DFT results

| compound | symmetry | system | functional | remark | result |
|---|---|---|---|---|---|
| a single Rh adatom on Rh(111) with Ni in a quarter of its top layer | - | - | transition-state theory on RPBE with PBEsol's prefactor | not checked against measurements; the program warned about an electronic state; functionals disagree on its spin; the added element's arrangement is assumed | rate constant k_hop(25 °C) per path, easiest direction 2.3e+09 s⁻¹; rate constant k_hop(100 °C) per path, easiest direction 9.4e+09 s⁻¹; rate constant k_hop(250 °C) per path, easiest direction 4.8e+10 s⁻¹; rate constant k_hop(400 °C) per path, easiest direction 1.2e+11 s⁻¹ |
| Si2ON2 (disilicon dinitride oxide) | Cmc2_1 | fluorine incorporated on the nitrogen sublattice | G0W0 from r²SCAN + r²SCAN relaxation energies | the host's gap may be too narrow; the carriers probably lie mostly on the host's atoms; not converged with the cell's size; not checked against measurements | trap level E_t − E_v (+2/0) 3.06 eV |